r2SCAN+rVV10 predicts that Na₂TiTeO₆ in Fm3̄m, #225 has a volume per atom of 11.2 Å3/atom. r2SCAN predicts that LuPtGe in Pnma, #62 has a volume per atom of 18.5 Å3/atom. PBEsol predicts that KNaMgTiO4 in I-4 has a volume per atom of 14.5 Å3/atom. r2SCAN predicts that SrCaSi2N4 in I-4 has a volume per atom of 12.6 Å3/atom. r2SCAN+rVV10 gives Tl₃(BH₄)Br₂ in Imm2, #44 a volume per atom of 21.9 Å3/atom. r2SCAN+rVV10 gives Tl4SrS3 in I4/mcm a volume per atom of 26.5 Å3/atom. r2SCAN gives Ba₂ZrTiO₆ in P4mm, #99 a volume per atom of 13.9 Å3/atom. r2SCAN gives NaZn₄P₃ in R3̄m, #166 a volume per atom of 18.4 Å3/atom.